Simulation summary

At the r²SCAN+rVV10 level, the band of the Hf-O stretch of OH bonded to Hf (the 3rd highest in wavenumber of 3 such; one mode per cell) at the reacting site after the step O-Hf(C5H5)(OH)2* + H2O → O-Hf(OH)3* + CpH (earlier: HfCp(NMe2)3 binds at O-H and loses NMe2 as HNMe2, then H2O replaces the grafted group's NMe2 with OH, releasing HNMe2 (twice)) on α-cristobalite SiO2(101) with 4.9 single silanols per nm² (1.6 nm² cell) (remark: the product may have lower forms) shows a mean length of the bonds involved in the stretch of 2.001 Å and a longitudinal interatomic force constant (Cartesian IFC) of the bond of 16.8 eV/Å². According to PBEsol on HSE06 geometries, the In$_{Sn}$-F$_{O}$ complex in rutile SnO$_2$ [P4$_2$/mnm] (charge +1, spin 1/2, about Cs symmetry, nucleus: Sn with 6 O at 2.05 to 2.08 Å, 4.87 Å from the atom with the most spin, mean of 2 alike) (remark: the isotropic part lacks core polarization) has an isotropic ¹¹⁹Sn hyperfine coupling constant A$_{iso}$ of 21.0 MHz and an anisotropic ¹¹⁹Sn hyperfine coupling constant b (A∥ = a + 2b) of -0.35 MHz. According to HSE06, an Al vacancy near the interface of Al$_{0.5}$Ga$_{0.5}$N strained in-plane to the GaN(0001) lattice (distance 4.1 Å into the Al$_{0.5}$Ga$_{0.5}$N from interface 1, Ga-face GaN(0001) against Al$_{0.5}$Ga$_{0.5}$N, site coordinated by 4 N) (remark: one site in one model; shallow levels aren't counted; the defect moves or rebonds away from this site) has a q(E$_F$ = E$_{VBM}$), GaN of 4 e and a lowest-energy charge state with the Fermi level at the GaN CBM of -3 e. According to r2SCAN, a Ga atom (bonded to 4 O; 3.18 Å from the defect) at an O vacancy (charge 0; the missing O was bonded to 1 In and 2 Ga; nearest metals In at 1.6 Å, Ga at 1.7 Å, Ga at 2.4 Å, Ga at 3.2 Å and Ga at 3.7 Å) in amorphous In-Ga oxide (In:Ga = 1:2) (remark: not checked against measurements; a learned potential made the glass; with the core hole its sign may differ) has an initial-state Ga 1s core-level binding energy shift relative to the Ga average in the defect-free film of -0.03 eV and a change in the atom's initial-state Ga 1s binding energy on introducing the defect of -0.23 eV.